Calculated properties

With r²SCAN+D3(BJ), we obtain for ZrTaSe2Te2 (P-3m1) (at 0.5 GPa) a density of states N(E) averaged over approximately EF ± 0.2 eV of 0.457 states/eV per atom.
With vdW-DF3-opt1, we obtain for Pd3In (Pm-3m) (uniaxially strained by +1.6% along [111], zero transverse strain) a density of states N(E) averaged over approximately EF ± 0.2 eV of 0.838 states/eV per atom, a ⟨vF⟩ of 3.450 10⁵ m/s, a strain-induced change in total energy of 3.066 meV atom⁻¹ and a uniaxial stress σ (positive in tension) of 3.914 GPa.
With GGA-PBEsol, we obtain for cubic perovskite SrNbO3 (Pm-3m) a density of states N(E) averaged over approximately EF ± 0.2 eV of 0.234 states/eV per atom.
With GGA-PBEsol, we obtain for B2 CoGa (Pm-3m) (+3.6% uniaxial strain along [001], other dimensions held) a density of states N(E) averaged over approximately EF ± 0.2 eV of 0.619 states/eV per atom, a ⟨vF⟩ of 2.846 10⁵ m/s, a strain-induced change in total energy of 8.979 meV atom⁻¹ and a uniaxial stress σ (positive in tension) of 7.138 GPa.